Be2B3C2N7 in P1 | r2SCAN+rVV10 | binding energy EB of the indirect exciton screened by both electronic and ionic polarisation: 0.2881 eV | lowest exciton binding energy including phonon screening: 0.2881 eV | radius of the lowest-energy exciton including ionic screening: 4.2 angstrom | ionic-screening reduction in Eb relative to its value with electronic screening only (lowest exciton, direct or indirect): 33 % | energy below which phonons contribute 90% of the ionic screening: 199 meV